Calculated properties

Compound, Case, Functional, Kinetic energy of the primary knock-on atom at 26.35 fs [eV], Kinetic energy of the primary knock-on atom at 38.47 fs [eV], Kinetic energy of the primary knock-on atom at 57.77 fs [eV], Kinetic energy of the primary knock-on atom at 88.42 fs [eV], Kinetic energy of the primary knock-on atom at 131.01 fs [eV], Kinetic energy of the primary knock-on atom at 195.22 fs [eV]
Si3N4, "recoiling N atom, β-Si3N4 structure, on a threefold axis, bonded to 3 Si, 182-atom cell at 0 K, kicked about 3° off [0001], 87° from pointing at a bonded neighbour, on a line that passes 0.1 Å from the N atom 2.9 Å ahead, one trajectory after a recoil of 17.2 eV", r2SCAN molecular dynamics, 0.00, 0.17, 0.30, 0.02, 0.04, 0.09